Compound; System; Functional; Remark; Equilibrium charge state over the entire bandgap of amorphous In2O3 [e]
C on O's site with added H near the interface of amorphous HfO2 on amorphous In2O3; 6.4 Å into the amorphous In2O3 from interface 1; hybrid DFT (HSE06); "one site in one model; shallow levels aren't counted; includes a wider rearrangement of the stack"; 7